First-principles data

formula; case; method; remark; ¹⁷O QCC (C_Q) [MHz]; η (EFG)
a-InGaZnO4 at a low density of 4.75 g/cm³; "O atom (bonded to 2 In and 1 Ga; 3.24 Å from the defect) at an O vacancy (charge 0; the missing O was bonded to 1 In, 1 Ga and 1 Zn; nearest metals In at 1.7 Å, Ga at 1.7 Å, Zn at 2.4 Å, Ga at 3.0 Å and Zn at 3.7 Å)"; r2SCAN meta-GGA; "such values missed their lab check; a learned potential made the glass"; 5.23; 0.49